Calculated properties

Within r²SCAN with semicore states, an O atom (bonded to 1 In and 3 Zn at 1.95 to 2.08 Å) in glassy InGaZnO4 (defect-free quenched configuration #5) (remark: such values missed their lab check; a learned potential made the glass; the sign means little, as η is near 1) is found to have a C_Q(¹⁷O) of 2.23 MHz.